Computed values

Zr₄Pd₃PtIn₈ (space group No. 139) | GGA-PBEsol | electronic DOS in a window of about ±0.4 eV centered on the Fermi energy: 0.456 states/eV per atom | Voigt–Reuss–Hill shear modulus: 47.98 GPa | VRH Young's modulus: 127.0 GPa | highest Γ-point phonon frequency of the simulation cell: 197.5 cm-1 | mixing energy relative to ZrPdIn₂ and ZrPtIn₂ in the P4/mmm structure: -2.346 meV/atom | Poisson's ratio (Hill): 0.324
Ba₂PdCu₃Sb₄ (space group No. 115), neutral missing Ba atom, simulation box of 30 atoms | HSE | electronic DOS in a window of about ±0.4 eV centered on the Fermi energy: 0.362 states/eV per atom
Sc₄Hf₃ZrN₈ (space group No. 166) | HSE | electronic DOS in a window of about ±0.4 eV centered on the Fermi energy: 0.190 states/eV per atom
BaZn₅ (space group No. 63), substitutional La impurity at the Ba site, 1 out of 4 | AM05 | electronic DOS in a window of about ±0.4 eV centered on the Fermi energy: 0.385 states/eV per atom
Ta₃WAl₁₂ (space group No. 71) | r²SCAN | electronic DOS in a window of about ±0.4 eV centered on the Fermi energy: 0.248 states/eV per atom | mixing energy relative to TaAl₃ and WAl₃ in the I4/mmm structure: -5.768 meV/atom
La4Ni3Bi8 (space group P-4m2) | r²SCAN | electronic DOS in a window of about ±0.4 eV centered on the Fermi energy: 0.635 states/eV per atom
MgInAl (space group No. 107), neutral In antisite on the Mg site, simulation box of 27 atoms | GGA-PBEsol | electronic DOS in a window of about ±0.4 eV centered on the Fermi energy: 0.445 states/eV per atom
Au₁₅AgIn₄ (space group No. 123), substitutional Al impurity at the In site (site 2 of 2), 1 out of 8 | GGA-PBEsol | electronic DOS in a window of about ±0.4 eV centered on the Fermi energy: 0.326 states/eV per atom
SrRh₂B₂N (space group No. 139), substitutional K impurity at the Sr site, 1 out of 5 | AM05 | electronic DOS in a window of about ±0.4 eV centered on the Fermi energy: 0.362 states/eV per atom
Ga7AlN5As3 (space group Cm), neutral Ga-on-As antisite (site 1 of 3), 32-atom cell | r²SCAN | electronic DOS in a window of about ±0.4 eV centered on the Fermi energy: 0.086 states/eV per atom
SrCu₃O₄ (space group No. 223), substitutional Ga impurity at the Cu site, 1 out of 12 | vdW-DF-cx | electronic DOS in a window of about ±0.4 eV centered on the Fermi energy: 0.388 states/eV per atom
BaAu₂AlSn (space group No. 67) | BEEF-vdW | electronic DOS in a window of about ±0.4 eV centered on the Fermi energy: 0.485 states/eV per atom